DFT results

HSE12s run on CsYSnCl₆ (cesium yttrium tin chloride) (P312, #149) (remark: doubtful) finished: hole mass (harmonic mean over directions) = 6.691 m_e
HSE06 hybrid DFT run on Cu₄GaTe₅ (copper gallium telluride) (R3m, #160), (11-20) face, film 8.3 angstroms in thickness (remark: doubtful: it includes the strain energy of another functional's geometry) finished: surface energy = 0.3 J/m²
GGA-PBEsol run on α′-CoFe, Re(Co) defect, substituted fraction x = 1/16 finished: density of states within about 0.4 eV of the Fermi level = 0.954 states/eV per atom, spin polarisation near the Fermi level = -52.79 %, net spin moment of the cell = 68.85 μB, largest spin moment on one atom = 2.778 μB
r2SCAN meta-GGA run on dolerophanite (Cu₂SO₅) finished: mean distance from S to its 4 nearest neighbours = 1.481 Å
BEEF-vdW run on intermetallic Mo₅Ir₄Rh (P4/mmm, #123) (remark: doubtful: it includes the strain energy of another functional's geometry) finished: formation energy = -0.3 eV per atom
PBEsol+DMFT run on VPt3 (Pm-3m) finished: largest lasting moment of a d shell in the paramagnet = 1.355 μB, largest instantaneous moment of a d shell = 2.218 μB
HSE06 hybrid DFT run on Sr₃PtGa₃Ge₂ (strontium platinum gallium germanide) (P-62m, #189), (10-10) face, film 12.4 angstroms in thickness (remark: doubtful: it includes the strain energy of another functional's geometry) finished: surface energy = 0.8 J/m²
BEEF-vdW run on D019 Ti₃Sn, (10-10) face, film 10.1 angstroms in thickness (remark: doubtful: it includes the strain energy of another functional's geometry) finished: surface energy = 1.6 J/m²
HSE06 hybrid DFT run on Sr3Pd4Sb4 (Immm), neutral Pd interstitial, 33-atom cell, from the pure elements (remark: doubtful: it includes the strain energy of another functional's geometry) finished: formation energy = -0.4 eV
HSE06 hybrid DFT run on ordered Y₃Sc₀.₅Al₀.₅N₄ (R-3m, #166) finished: calculated widest gap near the Fermi level = 1.134 eV, calculated gap between filled and empty levels = 1.134 eV
GGA-PBEsol run on ordered Nb₂W₂.₅Mo₀.₅ (P4/mmm, #123), Ta(Nb) defect (site 1 of 2), 6.25% Ta-doped finished: density of states within about 0.4 eV of the Fermi level = 0.550 states/eV per atom
GGA-PBEsol run on Pt4Si (P4/nmm) (remark: doubtful) finished: density of states within about 0.2 eV of the Fermi level = 0.597 states/eV per atom